Calculated properties

[r2SCAN] Rb2Cu3InF12 (space group C2/m): absolute value of eQV_zz/h at the indium nucleus = 192 MHz, highest ν_NQR(In) = 29.4 MHz
[r2SCAN+rVV10] RbCsP3 (space group Fmmm, No. 69): absolute value of eQV_zz/h at the rubidium nucleus = 12.6 MHz, highest ν_NQR(Rb) = 6.38 MHz
[r2SCAN] GaHf4P (space group P4/mcc, No. 124): absolute value of eQV_zz/h at the gallium nucleus = 25.9 MHz, highest ν_NQR(Ga) = 13.0 MHz, zz component of the P electric-field-gradient tensor in its principal axis system = 7.43 ×10²¹ V/m², asymmetry parameter of the electric field gradient at P = 0.00
[r2SCAN] barium zinc fluoride (space group Pnma, No. 62): absolute value of eQV_zz/h at the zinc nucleus = 12.3 MHz, highest ν_NQR(Zn) = 3.28 MHz
[r2SCAN] GaIr2TiLa (space group I-4m2, No. 119): absolute value of eQV_zz/h at the titanium nucleus = 5.39 MHz, highest ν_NQR(Ti) = 1.16 MHz, zz component of the Ga electric-field-gradient tensor in its principal axis system = 0.80 ×10²¹ V/m², asymmetry parameter of the electric field gradient at Ga = 0.00, absolute value of eQV_zz/h at the gallium nucleus = 3.30 MHz, highest ν_NQR(Ga) = 1.65 MHz
[r2SCAN+U] VTiLa2O6 (space group P21/c, No. 14): absolute value of eQV_zz/h at the titanium nucleus = 3.39 MHz, highest ν_NQR(Ti) = 0.687 MHz, zz component of the V electric-field-gradient tensor in its principal axis system = 0.42 ×10²¹ V/m², asymmetry parameter of the electric field gradient at V = 0.30, absolute value of eQV_zz/h at the vanadium nucleus = 0.528 MHz, highest ν_NQR(V) = 0.112 MHz
[r2SCAN] NiCoMn6 (space group P4/mmm, No. 123): absolute value of eQV_zz/h at the nickel nucleus = 18.5 MHz, highest ν_NQR(Ni) = 9.27 MHz
[r2SCAN] Li2TaVS4 (space group P-6m2): absolute value of eQV_zz/h at the tantalum nucleus = 477 MHz, highest ν_NQR(Ta) = 102 MHz, zz component of the V electric-field-gradient tensor in its principal axis system = 3.38 ×10²¹ V/m², asymmetry parameter of the electric field gradient at V = 0.63, absolute value of eQV_zz/h at the vanadium nucleus = 4.25 MHz, highest ν_NQR(V) = 0.874 MHz
[r2SCAN] NiNbB2 (space group Pnma, No. 62): absolute value of eQV_zz/h at the nickel nucleus = 2.54 MHz, highest ν_NQR(Ni) = 1.29 MHz
[r2SCAN] TiZrSi (space group P4/nmm, No. 129): absolute value of eQV_zz/h at the titanium nucleus = 11.2 MHz, highest ν_NQR(Ti) = 2.38 MHz, zz component of the Si electric-field-gradient tensor in its principal axis system = -0.60 ×10²¹ V/m², asymmetry parameter of the electric field gradient at Si = 0.49
[r2SCAN] InSc2Sb (space group I-4m2, No. 119): absolute value of eQV_zz/h at the antimony nucleus = 293 MHz, highest ν_NQR(Sb) = 87.8 MHz
[r2SCAN+U] manganese sulfate (space group Pnma, No. 62): absolute value of eQV_zz/h at the sulfur nucleus = 1.54 MHz, highest ν_NQR(S) = 0.780 MHz
[r2SCAN+U] TiCu3Ba4O9 (space group Pm-3n, No. 223): absolute value of eQV_zz/h at the copper nucleus = 15.8 MHz, highest ν_NQR(Cu) = 7.89 MHz, zz component of the Ti electric-field-gradient tensor in its principal axis system = 0.00 ×10²¹ V/m²
[r2SCAN] Ni2PaH6 (space group P6/mmm, No. 191): absolute value of eQV_zz/h at the hydrogen nucleus = 0.017 MHz, highest ν_NQR(H) = 0.014 MHz
[r2SCAN] Ta2HfN4 (space group Cmcm, No. 63): absolute value of eQV_zz/h at the tantalum nucleus = 228 MHz, highest ν_NQR(Ta) = 48.9 MHz
[r2SCAN] NiScAs (space group P63mc, No. 186): absolute value of eQV_zz/h at the nickel nucleus = 3.87 MHz, highest ν_NQR(Ni) = 1.93 MHz, zz component of the As electric-field-gradient tensor in its principal axis system = 5.28 ×10²¹ V/m², asymmetry parameter of the electric field gradient at As = 0.00, absolute value of eQV_zz/h at the arsenic nucleus = 39.7 MHz, highest ν_NQR(As) = 19.9 MHz
[r2SCAN] GaSr3N3 (space group P63/m, No. 176): absolute value of eQV_zz/h at the gallium nucleus = 79.0 MHz, highest ν_NQR(Ga) = 39.5 MHz, zz component of the N electric-field-gradient tensor in its principal axis system = 3.94 ×10²¹ V/m², asymmetry parameter of the electric field gradient at N = 0.76, absolute value of eQV_zz/h at the nitrogen nucleus = 1.95 MHz, highest ν_NQR(N) = 1.83 MHz
[r2SCAN+rVV10] C8H8BrNOTe (space group C2/c, No. 15): absolute value of eQV_zz/h at the bromine nucleus = 267 MHz, highest ν_NQR(Br) = 133 MHz
[r2SCAN] BaSrIr2 (space group Amm2): absolute value of eQV_zz/h at the strontium nucleus = 30.7 MHz, highest ν_NQR(Sr) = 4.93 MHz
[r2SCAN+U] TlRa2Cu2CmO7 (space group Pmm2, No. 25): absolute value of eQV_zz/h at the copper nucleus = 36.2 MHz, highest ν_NQR(Cu) = 18.1 MHz
[r2SCAN] HfCuBiS4 (space group Imma, No. 74): absolute value of eQV_zz/h at the copper nucleus = 6.31 MHz, highest ν_NQR(Cu) = 3.22 MHz, zz component of the Hf electric-field-gradient tensor in its principal axis system = -9.51 ×10²¹ V/m², asymmetry parameter of the electric field gradient at Hf = 0.26, absolute value of eQV_zz/h at the hafnium nucleus = 775 MHz, highest ν_NQR(Hf) = 165 MHz
[r2SCAN] Be2ZnBaO4 (space group P-62c, No. 190): absolute value of eQV_zz/h at the zinc nucleus = 64.5 MHz, highest ν_NQR(Zn) = 19.4 MHz, zz component of the Be electric-field-gradient tensor in its principal axis system = -0.25 ×10²¹ V/m², asymmetry parameter of the electric field gradient at Be = 0.00, absolute value of eQV_zz/h at the beryllium nucleus = 0.325 MHz, highest ν_NQR(Be) = 0.162 MHz
[r2SCAN] SrCaH2Cl2 (space group P4mm): absolute value of eQV_zz/h at the calcium nucleus = 0.733 MHz, highest ν_NQR(Ca) = 0.157 MHz, zz component of the H electric-field-gradient tensor in its principal axis system = -0.012 ×10²¹ V/m², asymmetry parameter of the electric field gradient at H = 0.91, absolute value of eQV_zz/h at the hydrogen nucleus = 0.0008 MHz, highest ν_NQR(H) = 0.0008 MHz
[r2SCAN+rVV10] Cr2ScTe4 (space group C2/m, No. 12): absolute value of eQV_zz/h at the chromium nucleus = 3.03 MHz, highest ν_NQR(Cr) = 1.52 MHz
[r2SCAN] Sc4MgAl3 (space group P4/mmm): absolute value of eQV_zz/h at the magnesium nucleus = 1.14 MHz, highest ν_NQR(Mg) = 0.343 MHz
[r2SCAN] Pd2GeAs (space group Pmc21, No. 26): absolute value of eQV_zz/h at the arsenic nucleus = 49.2 MHz, highest ν_NQR(As) = 27.9 MHz
[r2SCAN+U] MnGdTeO6 (space group C2/c, No. 15): absolute value of eQV_zz/h at the manganese nucleus = 42.2 MHz, highest ν_NQR(Mn) = 12.3 MHz, zz component of the Te electric-field-gradient tensor in its principal axis system = 6.44 ×10²¹ V/m², asymmetry parameter of the electric field gradient at Te = 0.03
[r2SCAN] NiV2Ge (space group P4/mmm, No. 123): absolute value of eQV_zz/h at the nickel nucleus = 17.9 MHz, highest ν_NQR(Ni) = 8.93 MHz, zz component of the Ge electric-field-gradient tensor in its principal axis system = -5.60 ×10²¹ V/m², asymmetry parameter of the electric field gradient at Ge = 0.00, absolute value of eQV_zz/h at the germanium nucleus = 26.5 MHz, highest ν_NQR(Ge) = 4.42 MHz
[r2SCAN] Ta3LaSr2O11 (space group Immm, No. 71): absolute value of eQV_zz/h at the lanthanum nucleus = 47.1 MHz, highest ν_NQR(La) = 9.56 MHz
[r2SCAN] Al7Cu2Ce2La (space group R-3m, No. 166): absolute value of eQV_zz/h at the copper nucleus = 4.70 MHz, highest ν_NQR(Cu) = 2.35 MHz
[r2SCAN+U] PuK2Br4Cl2 (space group C2/m, No. 12): absolute value of eQV_zz/h at the bromine nucleus = 72.2 MHz, highest ν_NQR(Br) = 37.1 MHz, zz component of the Cl electric-field-gradient tensor in its principal axis system = 4.07 ×10²¹ V/m², asymmetry parameter of the electric field gradient at Cl = 0.03, absolute value of eQV_zz/h at the chlorine nucleus = 8.04 MHz, highest ν_NQR(Cl) = 4.02 MHz
[r2SCAN] Ga2Zn2V5 (space group C2/m, No. 12): absolute value of eQV_zz/h at the gallium nucleus = 11.6 MHz, highest ν_NQR(Ga) = 5.81 MHz